Calculated properties

MoReS2Se2 (P-6m2) by r²SCAN => density of states at the Fermi level 0.345 states/eV per atom, spin polarisation near the Fermi level 70.46 %, largest spin moment on one atom 0.529 μB
orthorhombic Ni₂Ag₃Cu₂Ga (Pmmm, No. 47), under an applied pressure of 3 GPa by PBEsol => density of states at the Fermi level 0.279 states/eV per atom